DFT results

scalar-relativistic MP2 gives the isolated neutral Cr–Mo diatomic system (lowest-energy state found, zero impact parameter, as a function of c.m. collision energy) (remark: not checked against measurements) a closest-approach distance at 100 eV of 0.983 Å, a closest-approach distance at 300 eV of 0.793 Å and a closest-approach distance at 3000 eV of 0.4077 Å.
scalar-relativistic MP2 gives the isolated neutral Fe–Cs diatomic system (lowest-energy state found, zero impact parameter, as a function of c.m. collision energy) (remark: not checked against measurements) a closest-approach distance at 1 eV of 2.143 Å, a closest-approach distance at 100 eV of 1.095 Å, a closest-approach distance at 300 eV of 0.865 Å, a closest-approach distance at 1000 eV of 0.624 Å and a closest-approach distance at 3000 eV of 0.4487 Å.
scalar-relativistic MP2 gives the isolated neutral Ni–Sb diatomic system (lowest-energy state found, zero impact parameter, as a function of c.m. collision energy) (remark: not checked against measurements) a closest-approach distance at 30 eV of 1.339 Å, a closest-approach distance at 100 eV of 1.095 Å and a closest-approach distance at 300 eV of 0.865 Å.
scalar-relativistic MP2 gives the isolated neutral H–Sr diatomic system (lowest-energy state found, zero impact parameter, as a function of c.m. collision energy) (remark: not checked against measurements) a closest-approach distance at 1 eV of 1.475 Å, a closest-approach distance at 3 eV of 1.323 Å, a closest-approach distance at 10 eV of 1.053 Å, a closest-approach distance at 100 eV of 0.517 Å, a closest-approach distance at 300 eV of 0.3205 Å and a closest-approach distance at 1000 eV of 0.1773 Å.
scalar-relativistic LDA predicts that an isolated pair of neutral Na and Cd atoms (lowest electronic state found, head-on collision, by centre-of-mass energy) (remark: not checked against measurements) has a closest-approach distance at 1000 eV of 0.505 Å and a closest-approach distance at 3000 eV of 0.3348 Å.
scalar-relativistic MP2 gives the isolated neutral Ni–Ta diatomic system (lowest-energy state found, zero impact parameter, as a function of c.m. collision energy) (remark: not checked against measurements; lacks spin-orbit coupling, which matters here; far from CCSD(T), as second order isn't enough) a closest-approach distance at 1 eV of 1.605 Å, a closest-approach distance at 3 eV of 1.535 Å and a closest-approach distance at 10 eV of 1.414 Å.
scalar-relativistic LDA gives an isolated pair of neutral H and Al atoms (lowest electronic state found, head-on collision, by centre-of-mass energy) (remark: not checked against measurements) a closest-approach distance at 1000 eV of 0.1048 Å.
scalar-relativistic PBE0 predicts that the isolated neutral C–N diatomic system (lowest-energy state found, zero impact parameter, as a function of c.m. collision energy) (remark: not checked against measurements) has a closest-approach distance at 1000 eV of 0.2044 Å and a closest-approach distance at 3000 eV of 0.1087 Å.
scalar-relativistic r2SCAN predicts that the isolated neutral Mg–Tc diatomic system (lowest-energy state found, zero impact parameter, as a function of c.m. collision energy) (remark: not checked against measurements; r2SCAN's free Tc atom has a configuration that isn't the lowest in CCSD(T)) has a closest-approach distance at 1 eV of 1.983 Å, a closest-approach distance at 3 eV of 1.796 Å, a closest-approach distance at 10 eV of 1.533 Å, a closest-approach distance at 30 eV of 1.269 Å and a closest-approach distance at 100 eV of 0.987 Å.
scalar-relativistic Hartree-Fock gives an isolated pair of neutral Ca and Kr atoms (lowest electronic state found, head-on collision, by centre-of-mass energy) (remark: not checked against measurements) a closest-approach distance at 1000 eV of 0.547 Å and a closest-approach distance at 3000 eV of 0.3762 Å.
scalar-relativistic Hartree-Fock predicts that the isolated neutral Mn–Sb diatomic system (lowest-energy state found, zero impact parameter, as a function of c.m. collision energy) (remark: not checked against measurements) has a closest-approach distance at 1000 eV of 0.616 Å and a closest-approach distance at 3000 eV of 0.4382 Å.
scalar-relativistic r2SCAN gives an isolated pair of neutral Ar and Hg atoms (lowest electronic state found, head-on collision, by centre-of-mass energy) (remark: not checked against measurements) a closest-approach distance at 1000 eV of 0.625 Å and a closest-approach distance at 3000 eV of 0.438 Å.
scalar-relativistic PBE0 predicts that the isolated neutral He–Ga diatomic system (lowest-energy state found, zero impact parameter, as a function of c.m. collision energy) (remark: not checked against measurements) has a closest-approach distance at 1000 eV of 0.2272 Å and a closest-approach distance at 3000 eV of 0.128 Å.
scalar-relativistic LDA predicts that an isolated pair of neutral O and Cr atoms (lowest electronic state found, head-on collision, by centre-of-mass energy) (remark: not checked against measurements) has a closest-approach distance at 1 eV of 1.180 Å, a closest-approach distance at 3 eV of 1.145 Å, a closest-approach distance at 10 eV of 1.055 Å, a closest-approach distance at 30 eV of 0.911 Å, a closest-approach distance at 100 eV of 0.719 Å and a closest-approach distance at 300 eV of 0.550 Å.
scalar-relativistic PBE0 predicts that the isolated neutral H–I diatomic system (lowest-energy state found, zero impact parameter, as a function of c.m. collision energy) (remark: not checked against measurements) has a closest-approach distance at 1 eV of 1.160 Å, a closest-approach distance at 3 eV of 1.099 Å, a closest-approach distance at 10 eV of 0.965 Å, a closest-approach distance at 30 eV of 0.781 Å, a closest-approach distance at 100 eV of 0.544 Å and a closest-approach distance at 300 eV of 0.3614 Å.
scalar-relativistic r2SCAN gives the isolated neutral Ni–Re diatomic system (lowest-energy state found, zero impact parameter, as a function of c.m. collision energy) (remark: not checked against measurements) a closest-approach distance at 300 eV of 0.854 Å, a closest-approach distance at 1000 eV of 0.647 Å and a closest-approach distance at 3000 eV of 0.4733 Å.
scalar-relativistic PBE0 predicts that the isolated neutral Ca–Hg diatomic system (lowest-energy state found, zero impact parameter, as a function of c.m. collision energy) (remark: not checked against measurements) has a closest-approach distance at 1000 eV of 0.638 Å and a closest-approach distance at 3000 eV of 0.4497 Å.
scalar-relativistic PBE0 predicts that the isolated neutral Br–I diatomic system (lowest-energy state found, zero impact parameter, as a function of c.m. collision energy) (remark: not checked against measurements) has a closest-approach distance at 1 eV of 1.991 Å, a closest-approach distance at 3 eV of 1.903 Å, a closest-approach distance at 10 eV of 1.730 Å, a closest-approach distance at 30 eV of 1.504 Å, a closest-approach distance at 100 eV of 1.208 Å and a closest-approach distance at 300 eV of 0.936 Å.
scalar-relativistic PBE0 gives the isolated neutral F–Sn diatomic system (lowest-energy state found, zero impact parameter, as a function of c.m. collision energy) (remark: not checked against measurements) a closest-approach distance at 1 eV of 1.472 Å, a closest-approach distance at 3 eV of 1.426 Å, a closest-approach distance at 10 eV of 1.319 Å, a closest-approach distance at 30 eV of 1.162 Å, a closest-approach distance at 100 eV of 0.934 Å and a closest-approach distance at 300 eV of 0.698 Å.
scalar-relativistic r2SCAN gives the isolated neutral S–Sb diatomic system (lowest-energy state found, zero impact parameter, as a function of c.m. collision energy) (remark: not checked against measurements) a closest-approach distance at 1000 eV of 0.576 Å and a closest-approach distance at 3000 eV of 0.3881 Å.
scalar-relativistic PBE0 gives an isolated pair of neutral C and Sr atoms (lowest electronic state found, head-on collision, by centre-of-mass energy) (remark: not checked against measurements) a closest-approach distance at 1 eV of 1.638 Å, a closest-approach distance at 3 eV of 1.495 Å, a closest-approach distance at 10 eV of 1.276 Å, a closest-approach distance at 30 eV of 1.059 Å, a closest-approach distance at 100 eV of 0.824 Å and a closest-approach distance at 300 eV of 0.601 Å.
scalar-relativistic PBE0 predicts that the Br–Br pair (neutral atoms, isolated) (lowest-energy state found, zero impact parameter, as a function of c.m. collision energy) (remark: not checked against measurements) has a closest-approach distance at 1 eV of 1.835 Å, a closest-approach distance at 3 eV of 1.752 Å, a closest-approach distance at 10 eV of 1.591 Å, a closest-approach distance at 30 eV of 1.380 Å, a closest-approach distance at 100 eV of 1.105 Å and a closest-approach distance at 300 eV of 0.844 Å.
scalar-relativistic ωB97M-V gives the isolated neutral Kr–Re diatomic system (lowest-energy state found, zero impact parameter, as a function of c.m. collision energy) (remark: not checked against measurements) a closest-approach distance at 300 eV of 0.936 Å, a closest-approach distance at 1000 eV of 0.689 Å and a closest-approach distance at 3000 eV of 0.509 Å.
scalar-relativistic PBE0 gives the isolated neutral O–Fe diatomic system (lowest-energy state found, zero impact parameter, as a function of c.m. collision energy) (remark: not checked against measurements) a closest-approach distance at 1000 eV of 0.3755 Å and a closest-approach distance at 3000 eV of 0.2335 Å.